1. O-vacancy–H complex near the interface of SiO2 on the basal polar faces of 4H-SiC, 3.1 Å from interface 1 on the amorphous SiO2 side, Si-face (0001) 4H-SiC/SiO2 interface: HISS (remark: one site in one model; not checked against measurements) ΔE_rxn of passivation by atom exchange with molecular H2 (< 0 if exothermic, mid-gap Fermi level in 4H-SiC) -0.69 eV
2. an O vacancy with added 2 H near the interface of amorphous SiO2 on amorphous InGaZnO4 (model 2), 1.2 Å into the amorphous InGaZnO4 from interface 1: HISS (remark: one site in one model; the defect moves or rebonds away from this site; an unsure charge correction; a lower structure may be missing; the passivant doesn't stay bonded at the defect; not checked against measurements) passivation reaction energy referenced to H2 molecules, with the Fermi level at mid-gap of amorphous InGaZnO4 (negative = exothermic) -3.00 eV